Q: What does HSE06 give for CsKTeSe (P3m1, trigonal)?
A: The computed energy gap is 1.6 eV.

Task: estimate the GGA-PBEsol result for Co5Pt2 (C2/m).
Answer: computed energy gap 0.0 eV

Task: estimate the PBEsol+DMFT result for In2PbMnCl6 (R-3, rhombohedral).
Answer: computed energy gap 3.2 eV

Q: What does HSE06 give for Pb2Mg2SSe3 (P4mm) (at 1.5 GPa)?
A: The computed energy gap is 1.5 eV.

Task: estimate the HSE06+D3 result for GeCl2F3I (Cmce, orthorhombic) (remark: doubtful: it relaxed to a cell whose proportions differ from the given one's by over 8%).
Answer: computed energy gap 3.3 eV

Task: estimate the GW (G₀W₀@r²SCAN) result for Ge3SiC4 (P-6m2, hexagonal).
Answer: computed energy gap 2.2 eV

Q: What does DSH give for La2Sb2O4I3Br (I4mm, tetragonal)?
A: The computed energy gap is 2.3 eV.

Q: What does PBEsol+SOC give for TiMnCo6 (P4/mmm, tetragonal) (+1.5% equibiaxial strain in (001)) (remark: doubtful)?
A: The computed energy gap is 0.0 eV.

Task: estimate the MS1 result for Pd2NiSn4 (R-3m, rhombohedral) (+4.5% strain applied along the [1-100] axis).
Answer: computed energy gap 0.0 eV

Task: estimate the HSE06 result for Ba5ZnCd5 (Amm2) (+2% biaxial strain in the (001) plane).
Answer: computed energy gap 0.0 eV

Q: What does GGA-PBEsol give for Ti3Mo5 (Cmmm, orthorhombic)?
A: The computed energy gap is 0.0 eV.

Q: What does HSE06+D3(BJ) give for C2H4Sb4 (Cc, monoclinic)?
A: The computed energy gap is 1.3 eV.